r2SCAN+D3(BJ)-ATM+SOC predicts that Cd substituting for Al in Ti6AlAs2 (P-62m) (25% Cd) has an average DOS within approximately ±0.4 eV of the Fermi level of 0.636 states/eV per atom.

r2SCAN+rVV10 gives the point defect Pt_Mo in MoLa2O6 (#142) (1/4 substitution) a net spin magnetic moment per cell of 2 Bohr magnetons and a largest single-site spin moment (m_max) of 0.570 Bohr magnetons.

r2SCAN+rVV10 gives the point defect S_P (site 1 of 2) in Fe4ULiP4 (#65) (doped with 8.33% sulfur) an average DOS within approximately ±0.4 eV of the Fermi level of 0.663 states/eV per atom.

r²SCAN gives the point defect Cr_Ru in Ru2ZrBa3O9 (#194) (1/4 substitution) (remark: doubtful) an average DOS within approximately ±0.4 eV of the Fermi level of 0.233 states/eV per atom and a net spin magnetic moment per cell of 2.009 Bohr magnetons.

WC predicts that the (010) facet of ordered AlP0.4As0.4Sb0.2 (#8) (4.0 Å thick film) has a valence band maximum below the vacuum level of 5.52 eV.

PET-OMAD-S (machine-learned potential) gives Cs2CaSe2 (Ibam) a lowest zone-center optical phonon frequency (negative if imaginary) of 29.33 1/cm.

rMS-RPBEl predicts that the (11-20) facet of AgAuSr (#187) (4.7 Å thick film) has an average DOS within approximately ±0.2 eV of the Fermi level of 0.467 states/eV per atom.

GGA-PBEsol gives the (101) facet of Mn5VNb4 (#123) (8.8 Å thick film) a work function of 3.91 eV.

MN15 gives Rb2Cu2HfTe4 (C222) a computed bandgap energy of 3.12 eV.

LDA predicts that the point defect Al_Ge (next to 2 C and 2 Ge) in Ge4SiC (#119) (1/20 substitution) has an average DOS within approximately ±0.4 eV of the Fermi level of 0.125 states/eV per atom.

HSE06 predicts that Sc4GeBiTe2 (#10) has a cell volume per atom of 24.7 Å^3/atom.

PET-OMat-S (machine-learned potential) predicts that Ga2AlPAs2 (Imm2) has a ΔH_f of -0.42 eV atom⁻¹.

r²SCAN gives the neutral point defect V_O (next to 1 Si and 3 Zn) in ordered Mg0.5Zn1.5SiO4 (#44) (28-atom supercell) a computed widest DOS gap near the Fermi level E_F of 1.526 eV and a computed electronic gap between occupied and empty levels of 1.526 eV.

DD-r2SCANH gives Au substituting for Cu in Rb2NaCuF6 (Fm-3m) (1 in 4) a computed electronic gap between occupied and empty levels of 5.079 eV, a net spin magnetic moment per cell of 4 Bohr magnetons and a largest single-site spin moment (m_max) of 1.347 Bohr magnetons.

r²SCAN predicts that BiSb3Te6 (#44) has a cell volume per atom of 32.5 Å^3/atom.

GGA-PBEsol predicts that the point defect Cd_Li (site 2 of 2) in CoLi6O4 (#137) (1/24 substitution) has a net spin magnetic moment per cell of 11 Bohr magnetons and a largest single-site spin moment (m_max) of 2.316 Bohr magnetons.

AM05 gives In2Ti2N (#166) (remark: doubtful: it includes the strain energy of another functional's geometry) a ΔH_f of -0.97 eV atom⁻¹.

HSE06+D3(BJ) gives CoN2O2I (Pnma) a computed widest DOS gap near the Fermi level E_F of 2.489 eV and a computed electronic gap between occupied and empty levels of 2.489 eV.

r²SCAN gives AgPtF6 (#163) a lattice parameter a of 5.058 angstrom and a cell length c of 9.801 angstrom.

TM predicts that the (11-20) surface of KYO2 (P63/mmc) (8.6 Å film) has a valence band maximum below the vacuum level of 3.04 eV.

PET-OMat-S (machine-learned potential) gives the point defect Hg_Zn in ZnCu2Sc3 (#123) (1/4 substitution) a substitutional energy of -0.05 eV.

r²SCAN gives the (010) facet of VTi3C2N2 (#8) (5.9 Å thick film) a surface energy σ of 3.17 J m-2.

MS-PBEl predicts that the point defect Cu_Ni in NiMgSi (#129) (1/8 substitution) (remark: doubtful: it includes the strain energy of another functional's geometry) has a substitutional energy of 0.71 eV.

CAM-B3LYP gives the neutral point defect V_O in MgH4O2At2 (#12) (36-atom supercell) a computed widest DOS gap near the Fermi level E_F of 6.282 eV and a computed electronic gap between occupied and empty levels of 6.282 eV.